crystal & space group & system & functional & remark & formation energy from the elements [eV/atom] \\
\hline
orthorhombic O5 Pb1 Rh1 Sr2 & Immm, orthorhombic & - & HSE06 hybrid DFT & doubtful: it includes the strain energy of another functional's geometry & -1.72 \\
trigonal Pt2 S1 Se5 Zr1 & P3m1, trigonal & - & vdW-DF-cx & doubtful: it includes the strain energy of another functional's geometry & -0.75 \\
trigonal Hf1 S3 Te1 Zr1 & P3m1, trigonal & - & PET-OMat-S (machine-learned potential) & doubtful: it includes the strain energy of another functional's geometry & -1.37 \\
CaLaAgSSe2 & Cmcm & - & WC & - & -1.62 \\
TaTiCo2 & Pmmm & Pmmm order & SevenNet-0 (machine-learned potential) & - & -0.27 \\
monoclinic As2 La4 Sb1 Te1 & P2/m, monoclinic & - & r2SCAN meta-GGA & - & -1.81 \\
trigonal Al2 Mg1 O6 Si1 & P-3m1, trigonal & - & r²SCAN+D3(BJ) & - & -2.96 \\
tetragonal Ag3 Hg1 Y4 & P4/mmm, tetragonal & - & DFT-LDA & doubtful: it includes the strain energy of another functional's geometry & -0.41 \\
orthorhombic Ga2 La1 Mg5 & Immm, orthorhombic & - & WC & - & -0.26 \\
tetragonal Al2 Ir2 Mn1 Ni1 Ti2 & P-4m2, tetragonal & - & RPA@r²SCAN & doubtful: it includes the strain energy of another functional's geometry & -0.80 \\
orthorhombic Ba2 Co1 Cu1 N2 & Pmmm, orthorhombic & - & DFT-LDA & doubtful: it includes the strain energy of another functional's geometry & -0.57 \\
tetragonal Ag1 Ba1 Na1 S4 Sn1 & I-4, tetragonal & - & HSE06 hybrid DFT & - & -1.09 \\